First-principles data

According to r2SCAN meta-GGA, interstitial Ar in β-Ga2O3 (C2/m) has a shortest Ar–O bond length, q = 0 of 2.31 Å.

At the r2SCAN meta-GGA level, an interstitial Ar atom (Ar_i) in rutile TiO2 (P42/mnm) shows a shortest Ar–O bond length, q = 0 of 2.36 Å.

At the DD-RSH-CAM level, an interstitial Ar atom (Ar_i) in monoclinic ZrO2 shows a shortest Ar–O bond length, q = +2 of 2.49 Å, a shortest Ar–O bond length, q = 0 of 2.36 Å and a shortest Ar–O bond length, q = -1 of 2.39 Å.

According to DD-RSH-CAM, an interstitial Ar atom (Ar_i) in orthorhombic Si2ON2 (Cmc21) (remark: this charge state isn't settled) has a shortest Ar–O bond length, q = 0 of 2.55 Å and a shortest Ar–O bond length, q = -2 of 2.55 Å.